First-principles data

DFT (PBEsol) gives the non-polar Pbcn phase of ZrO₂ with 6.25% of the cations replaced by In and 6.25% by Ta (stress-free, one quasi-random Zr28In2Ta2O64 cell) (remark: not checked against measurements) a smallest of the three pseudocubic lattice parameters of 4.972 angstrom, an intermediate axis length of the pseudocubic unit cell of 5.192 angstrom and a largest of the three pseudocubic cell lengths of 5.680 angstrom.